Computed values

crystal; symmetry; case; method; remark; result
MgLaNO; Pca21; (100) surface, 8.5 Å film; r2SCAN meta-GGA; -; calculated direct gap Eg,dir 2.105 eV
orthorhombic Y₈ON₅; Cmmm; -; MACE-MPA-0 (machine-learned potential); -; volume 16.9 Å³ per atom
monoclinic SnSi₈C(0 1 0); Cm; slab thickness = 3.7 Å; r2SCAN meta-GGA; -; calculated direct gap Eg,dir 1.184 eV
CsBiN; C2/m; As substituting for N, 1 in 8; r2SCAN meta-GGA; -; ΔE_sub 1.13 eV
monoclinic Li₄SeO₅(0 0 1); C2/c; slab thickness = 15.5 Å; HSE06 hybrid DFT; -; surface energy 0.61 J/m²
LaIr2Al3; Cmcm; (110) surface, 18.5 Å film; r2SCAN meta-GGA; -; DOS within ~0.2 eV of EF 0.476 states/eV per atom
tetragonal VGeO₄; I4₁md; -; DFT-LDA; doubtful: it includes the strain energy of another functional's geometry; ΔEf -2.37 eV atom⁻¹
orthorhombic yttrium scandium oxide (YSc₂O₄); Cmcm; -; DFT (PBEsol); -; DOS within ~0.4 eV of EF 0.252 states/eV per atom
cubic Rh₃Ni intermetallic; Pm-3m; (1 1 1)-oriented surface, slab thickness = 4.3 Å; DFT-LDA; -; "spin polarization around the Fermi energy -1.60 %; maximum atom-resolved spin moment 0.576 μB"
monoclinic CdHgSSe; Cm; -; PET-OMAD-S (machine-learned potential); -; K0 54 GPa
monoclinic yttrium zirconium antimonide (Y₅ZrSb₆); C2/m; (0 1 0)-oriented surface, slab thickness = 19.3 Å; DFT (PBEsol); -; DOS within ~0.2 eV of EF 0.299 states/eV per atom
ZrWMo2S8; P-6m2; Cr substituting for Mo, 1 in 6; PBEsol+DMFT; -; "max. long-lived d moment (PM state) 0.128 μB; max. instantaneous d moment 1.951 μB"